Simulation summary

Task: estimate the HSE06 on r²SCAN geometries result for a Ga atom (bonded to 4 O; 3.14 Å from the defect) at interstitial H (charge -1; as a hydroxyl; nearest metals Zn at 2.6 Å, Zn at 2.6 Å, In at 2.7 Å, Ga at 2.8 Å and Ga at 3.1 Å) in low-density amorphous InGaZnO4 (4.75 g/cm³) (remark: such values missed their lab check; a learned potential made the glass; metals trap two of the electrons, and in HSE06 such forms are almost never as stable as charge +1).
Answer: ⁷¹Ga quadrupole coupling constant (C_Q) -16.3 MHz

Q: What does LAK on r²SCAN geometries give for a Ga atom (bonded to 3 O; to 4 O without the defect; 2.52 Å from the defect) at an O vacancy (charge +2; the missing O was bonded to 2 Ga and 2 Zn; nearest metals Ga at 2.5 Å, Zn at 2.6 Å, Zn at 3.0 Å, Ga at 3.1 Å and Zn at 3.1 Å) in amorphous Ga-Zn oxide (Ga:Zn = 1:1) (remark: such values missed their lab check; a learned potential made the glass)?
A: The ⁷¹Ga quadrupole coupling constant (C_Q) is 61.3 MHz.

Task: estimate the DFT-r2SCAN result for a Ga atom (bonded to 4 O at 1.85 to 1.88 Å) in a-In–Ga–Zn–O with cation ratio In:Ga:Zn = 1:3:2 (melt-quench model no. 5, without defects) (remark: such values missed their lab check; a learned potential made the glass; the sign means little, as η is near 1).
Answer: ⁷¹Ga quadrupole coupling constant (C_Q) 11.9 MHz and ηQ 0.92

Q: What does LAK on r²SCAN geometries give for a Ga atom (bonded to 4 O; 2.52 Å from the defect) at interstitial H (charge -1; as a hydroxyl; nearest metals Ga at 2.5 Å, Ga at 2.5 Å, Ga at 2.7 Å, Ga at 3.0 Å and Ga at 3.1 Å) in amorphous In-Ga oxide (In:Ga = 1:5) (remark: such values missed their lab check; a learned potential made the glass; metals trap two of the electrons, and in HSE06 such forms are almost never as stable as charge +1; includes a lasting rearrangement of the glass)?
A: The ⁷¹Ga quadrupole coupling constant (C_Q) is -13.1 MHz.

Task: estimate the DFT-r2SCAN result for a Ga atom (bonded to 4 O; to 5 O without the defect; 3.68 Å from the defect) at interstitial H (charge -1; as a hydroxyl; nearest metals Ga at 2.0 Å, Ga at 2.5 Å, Ga at 2.5 Å, Ga at 3.1 Å and Ga at 3.7 Å) in non-crystalline Ga2O3 (remark: such values missed their lab check; a learned potential made the glass; metals trap two of the electrons, and in HSE06 such forms are almost never as stable as charge +1).
Answer: ⁷¹Ga quadrupole coupling constant (C_Q) 19.1 MHz and ηQ 0.34

Task: estimate the LAK on r²SCAN geometries result for a Ga atom (bonded to 4 O; 3.90 Å from the defect) at an O vacancy (charge +2; the missing O was bonded to 2 Ga and 1 Zn; nearest metals Zn at 2.2 Å, Ga at 2.3 Å, Ga at 2.6 Å, Zn at 3.3 Å and Zn at 3.5 Å) in a-In–Ga–Zn–O with cation ratio In:Ga:Zn = 1:2:1 (remark: such values missed their lab check; a learned potential made the glass; the sign means little, as η is near 1).
Answer: ⁷¹Ga quadrupole coupling constant (C_Q) -13.5 MHz

Q: What does r²SCAN with semicore states give for a Ga atom (bonded to 4 O at 1.79 to 1.93 Å) in a-In–Ga–Zn–O with cation ratio In:Ga:Zn = 2:1:3 (melt-quench model no. 2, without defects) (remark: such values missed their lab check; a learned potential made the glass)?
A: The ⁷¹Ga quadrupole coupling constant (C_Q) is 19.6 MHz.

Task: estimate the LAK on r²SCAN geometries result for a Ga atom (bonded to 4 O; 3.23 Å from the defect) at an O vacancy (charge 0; the missing O was bonded to 2 Ga and 2 Zn; nearest metals Zn at 1.6 Å, Ga at 1.6 Å, Zn at 2.2 Å, Ga at 2.3 Å and Ga at 3.2 Å) in a-Ga-Zn-O (cation ratio Ga:Zn = 5:1) (remark: such values missed their lab check; a learned potential made the glass).
Answer: ⁷¹Ga quadrupole coupling constant (C_Q) 11.1 MHz

Q: What does DFT-r2SCAN give for a Ga atom (bonded to 4 O; 3.32 Å from the defect) at interstitial H (charge +1; as a hydroxyl; nearest metals In at 2.5 Å, Zn at 2.5 Å, Zn at 2.5 Å, Ga at 2.9 Å and In at 3.2 Å) in amorphous In-Ga-Zn oxide (In:Ga:Zn = 1:1:2) (remark: such values missed their lab check; a learned potential made the glass; the sign means little, as η is near 1)?
A: The ⁷¹Ga quadrupole coupling constant (C_Q) is 13.4 MHz and the ηQ is 0.99.

Task: estimate the LAK on r²SCAN geometries result for a Ga atom (bonded to 4 O; to 5 O without the defect; 2.40 Å from the defect) at an O vacancy (charge 0; the missing O was bonded to 3 Ga; nearest metals Ga at 1.6 Å, Ga at 1.7 Å, Ga at 2.4 Å, Ga at 2.8 Å and Ga at 3.2 Å) in a-In–Ga–Zn–O with cation ratio In:Ga:Zn = 1:4:1 (remark: such values missed their lab check; a learned potential made the glass; the sign means little, as η is near 1).
Answer: ⁷¹Ga quadrupole coupling constant (C_Q) -19.8 MHz

Q: What does HSE06 on r²SCAN geometries give for a Ga atom (bonded to 4 O at 1.82 to 1.92 Å) in a-In–Ga–Zn–O with cation ratio In:Ga:Zn = 2:2:1 (melt-quench model no. 7, without defects) (remark: such values missed their lab check; a learned potential made the glass)?
A: The ⁷¹Ga quadrupole coupling constant (C_Q) is -27.0 MHz.

Q: What does LAK on r²SCAN geometries give for a Ga atom (bonded to 5 O; 2.99 Å from the defect) at interstitial H (charge -1; as H on metal; nearest metals Ga at 1.6 Å, In at 2.2 Å, Ga at 3.0 Å, Zn at 3.0 Å and Ga at 3.3 Å) in a-In–Ga–Zn–O with cation ratio In:Ga:Zn = 2:3:1 (remark: such values missed their lab check; a learned potential made the glass; usually not the lowest form at this charge; includes a lasting rearrangement of the glass)?
A: The ⁷¹Ga quadrupole coupling constant (C_Q) is 11.6 MHz.

Q: What does HSE06 on r²SCAN geometries give for a Ga atom (bonded to 4 O; 2.96 Å from the defect) at interstitial H (charge -1; as H on metal; nearest metals In at 1.7 Å, In at 2.1 Å, Zn at 2.9 Å, Ga at 3.0 Å and In at 3.1 Å) in amorphous In-Ga-Zn oxide (In:Ga:Zn = 4:2:3) (remark: such values missed their lab check; a learned potential made the glass; usually not the lowest form at this charge)?
A: The ⁷¹Ga quadrupole coupling constant (C_Q) is 19.0 MHz.

Q: What does r²SCAN with semicore states give for a Ga atom (bonded to 4 O at 1.82 to 1.88 Å) (the higher in coupling of 2 such) in amorphous In-Ga oxide (In:Ga = 1:1) (defect-free, quenched sample 3) (remark: such values missed their lab check; a learned potential made the glass)?
A: The ⁷¹Ga quadrupole coupling constant (C_Q) is 7.9 MHz.

Q: What does HSE06 on r²SCAN geometries give for a Ga atom (bonded to 5 O; 3.43 Å from the defect) at an O vacancy (charge 0; the missing O was bonded to 1 In and 2 Ga; nearest metals Ga at 1.4 Å, Ga at 2.0 Å, In at 2.1 Å, Ga at 3.4 Å and Ga at 3.4 Å) in a-In-Ga-O (cation ratio In:Ga = 1:2) (remark: such values missed their lab check; a learned potential made the glass)?
A: The ⁷¹Ga quadrupole coupling constant (C_Q) is -24.1 MHz.

Q: What does DFT-r2SCAN give for a Ga atom (bonded to 4 O; 3.07 Å from the defect) at interstitial H (charge -1; as a hydroxyl; nearest metals Ga at 2.4 Å, Zn at 2.5 Å, In at 2.6 Å, Zn at 2.7 Å and Ga at 3.1 Å) in amorphous In-Ga-Zn oxide (In:Ga:Zn = 2:1:1) (remark: such values missed their lab check; a learned potential made the glass; metals trap two of the electrons, and in HSE06 such forms are almost never as stable as charge +1; includes a lasting rearrangement of the glass)?
A: The ⁷¹Ga quadrupole coupling constant (C_Q) is 17.2 MHz and the ηQ is 0.20.

Task: estimate the DFT-r2SCAN result for a Ga atom (bonded to 4 O; to 5 O without the defect; 2.40 Å from the defect) at an O vacancy (charge 0; the missing O was bonded to 1 In and 2 Ga; nearest metals Ga at 1.5 Å, In at 1.9 Å, Ga at 2.4 Å, Ga at 2.7 Å and Ga at 3.5 Å) in a-In-Ga-O (cation ratio In:Ga = 3:1) (remark: such values missed their lab check; a learned potential made the glass; the sign means little, as η is near 1).
Answer: ⁷¹Ga quadrupole coupling constant (C_Q) -20.3 MHz and ηQ 0.92

Q: What does DFT-r2SCAN give for a Ga atom (bonded to 4 O at 1.82 to 1.92 Å) in amorphous Ga-Zn oxide (Ga:Zn = 1:2) (defect-free, quenched sample 1) (remark: such values missed their lab check; a learned potential made the glass)?
A: The ⁷¹Ga quadrupole coupling constant (C_Q) is 15.9 MHz and the ηQ is 0.68.

Task: estimate the HSE06 on r²SCAN geometries result for a Ga atom (bonded to 4 O; 3.09 Å from the defect) at an O vacancy (charge +2; the missing O was bonded to 2 In and 1 Ga; nearest metals In at 2.2 Å, In at 2.5 Å, Ga at 3.0 Å, Ga at 3.1 Å and In at 3.3 Å) in a-In–Ga–Zn–O with cation ratio In:Ga:Zn = 3:1:2 (remark: such values missed their lab check; a learned potential made the glass; includes a lasting rearrangement of the glass).
Answer: ⁷¹Ga quadrupole coupling constant (C_Q) 10.8 MHz